aqueous conversion of [Fe(C6H5N3)(H2O)5]³⁺ (octahedral, sextet, ligand bound by 1 ring N, protonated at ring N) to [Fe(C6H6N3)(OH)(H2O)4]³⁺ (octahedral, sextet, ligand bound by 1 ring N, protonated at ring N ×2), balanced by liquid water; ligand, in any protonation state: benzotriazole by LC-ωPBE-D3(BJ)/SMD//B3LYP-D4 with no outer waters (remark: not checked against measurements) => standard Gibbs energy change at 25 °C 26.5 kJ/mol
Ba-doped tetragonal (P42/nmc) HfO2 with Ba on 3.12% of cation sites and compensating vacancies on 1.56% of O sites, zero stress, one Hf31BaO63 special quasirandom structure (SQS) by HSE06 on r2SCAN+rVV10 geometries (remark: the same calculation in r2SCAN+rVV10 missed its lab check; the tetragonal cell is distorted, and is tetragonal only on average) => energy relative to the polar Pca21 phase 51.2 meV per formula unit
free pair of neutral boron and iodine atoms, lowest-lying electronic state obtained by scalar-relativistic r2SCAN (remark: the basis may hold a barely bound electron too tightly) => energy of the next electron configuration found above the lowest (0.15 Å apart) 0.63 eV
HfO2 in Pca21, N on O's site next to interstitial H, charge 0, at a 3-fold site of O, C1 symmetry by r2SCAN => distance H···O (to the nearest acceptor that the defect's H faces) 2.09 Å, bond length N-H (at the defect) 1.020 Å, net spin moment 0 μB